Simulation summary

insertion channel of the gas-phase SiH₂ + TiI₄ reaction leading to Ti(SiH₂I)I₃ by ωB97X-D3(BJ) → Ti–I distance in the product (broken bond) 3.93 Å, product Mayer bond order for the broken titanium–iodine bond 0.07, length of the newly formed Ti–Si bond in the product 2.49 Å, BO_Mayer(Ti–Si) of the new bond in the product 0.93, length of the newly formed Si–I bond in the product 2.43 Å, BO_Mayer(Si–I) of the new bond in the product 1.11